DFT results

Task: estimate the scalar-relativistic r²SCAN result for a free pair of neutral bromine and rubidium atoms (spin treatment: unrestricted, state: lowest found).
Answer: number of unpaired electrons (n$_α$ − n$_β$) at r = 0.3 Å 0.00, number of unpaired electrons (n$_α$ − n$_β$) at r = 0.35 Å 0.00, number of unpaired electrons (n$_α$ − n$_β$) at r = 0.45 Å 0.00, number of unpaired electrons (n$_α$ − n$_β$) at r = 0.5 Å 0.00, number of unpaired electrons (n$_α$ − n$_β$) at r = 0.6 Å 2 and number of unpaired electrons (n$_α$ − n$_β$) at r = 0.7 Å 2

Q: What does DFT-HSE06 give for a complex of a silver substitutional and a hydrogen interstitial defect in diamond cubic Si (charge -1, spin 1/2, about Cs symmetry, nucleus: H with 1 Si at 1.55 Å and 1 Ag at 1.76 Å, part of the defect, 2.92 Å from the atom with the most spin) (remark: not fully relaxed)?
A: The isotropic component of the ¹H hyperfine tensor is -0.98 MHz, the ¹H dipolar hyperfine coupling T (A∥ = a$_{iso}$ + 2T) is -1.54 MHz and the spin-up minus spin-down electron count in the atom's Voronoi cell is 0.024 electrons.

Task: estimate the transition-state theory on optB88-vdW//r²SCAN+rVV10 result for the reaction HfCl4 → HfCl3* + Cl* at a full inhibitor layer of butanethiol (bound by BuSH → C4H9S* + H*; 4.4 per nm²) on bare NiSi(010), in the setting Pnma, whose b is the shortest axis (1.13 nm² cell, gas at 10 Pa) (remark: not checked against measurements; from a constrained structure, not a true saddle; other bonds change too; the product can fall back, so it assumes a further step that takes 1 s; the slab has a lower form; with estimated vibrations).
Answer: log10 of the net rate per site in s⁻¹ at 150 °C, ignoring competing reactions -16.9, log10 of the net rate per site in s⁻¹ at 250 °C, ignoring competing reactions -16.2 and log10 of the net rate per site in s⁻¹ at 350 °C, ignoring competing reactions -15.7

Q: What does harmonic transition-state theory on RPBE//rev-vdW-DF2 give for the reaction TiI4* + SiH3* → TiI3* + SiH3I* on Si/Ti-terminated C54-TiSi2(131) (axes a < b < c) (remark: the saddle has no imaginary mode on a rigid slab)?
A: The log10 of the forward reaction rate per site in s⁻¹ at unit coverages and 200 °C is -0.2, the log10 of the forward reaction rate per site in s⁻¹ at unit coverages and 300 °C is 2.1, the log10 of the forward reaction rate per site in s⁻¹ at unit coverages and 400 °C is 3.7 and the log₁₀(k_−1/s⁻¹), reverse step, per site with θ = 1 for each reacting adsorbate, T = 300 °C is 4.3.